Calculated properties

Calculations on K2HgAs (P6_3/mmc, No. 194) with DFT-PBEsol yield an energy of formation of -0.2 eV/atom. Calculations on BiAlO3 (P4mm) with PBE+D3(BJ) yield an energy of formation of -2.2 eV/atom. Calculations on TaZr2N3 (I4/mmm, No. 139) with WC (remark: doubtful: it includes the strain energy of another functional's geometry) yield an energy of formation of -1.9 eV/atom. With DFT-r2SCAN, we obtain for Sn3NbS5Se3 (P3m1) (remark: doubtful: it includes the strain energy of another functional's geometry) an energy of formation of -0.4 eV/atom. Calculations on ordered Mg0.5Cd0.5In2Te4 (F-43m, No. 216) with PET-OMAD-S (machine-learned potential) yield an energy of formation of -0.3 eV/atom. Calculations on La2GeSiO7 (Cm, No. 8) with DFT-PBE yield an energy of formation of -2.8 eV/atom. With LAK, we obtain for YNbO4 (P2_1/c, No. 14) (remark: doubtful: it includes the strain energy of another functional's geometry) an energy of formation of -3.3 eV/atom. With DFT-PBEsol, we obtain for CuIn2 (Fm-3m, No. 225) an energy of formation of 0.0 eV/atom. Calculations on CuCo7 (P4/mmm, No. 123) with PET-OMat-S (machine-learned potential) yield an energy of formation of 0.1 eV/atom. With PET-MAD-S 1.6 (machine-learned potential), we obtain for In2AlP2Sb (I-4m2, No. 119) an energy of formation of -0.4 eV/atom. Calculations on LaLuGa2O6 (I-42m, No. 121) with r2SCAN+rVV10 yield an energy of formation of -3.0 eV/atom. Calculations on Hf6TiC7 (R-3m, No. 166) with DFT-PBEsol yield an energy of formation of -1.0 eV/atom.